When the (11-20) facet of InGaSbAs [P3m1] (slab thickness = 4.4 Å) is calculated with DFT (PBE), the mean distance to the nearest neighbour is 2.541 Å, the distance between the film's outermost nuclei is 2.791 Å and the shortest distance between two atoms is 2.454 Å.

We ran r²SCAN+D3(BJ) on a two-dimensional structure of SbAsO4 [P2_1/m] (thickness 1 layer) and found that its mean distance to the nearest neighbour is 1.745 Å, its height between the outermost atoms is 3.303 Å, its lattice constant a is 4.787 Å and its lattice constant b is 6.971 Å.

When the (11-20) facet of CdInAlO4 [R3m] (slab thickness = 8.3 Å) is calculated with DFT (PBEsol), the mean distance to the nearest neighbour is 1.969 Å, the distance between the film's outermost nuclei is 7.290 Å and the shortest distance between two atoms is 1.780 Å.

We ran DFT (PBEsol) on the (001) facet of PtPdGeSi [P2_1/m] (slab thickness = 12.2 Å) and found that its mean distance to the nearest neighbour is 2.429 Å, its distance between the film's outermost nuclei is 11.21 Å and its shortest distance between two atoms is 2.380 Å.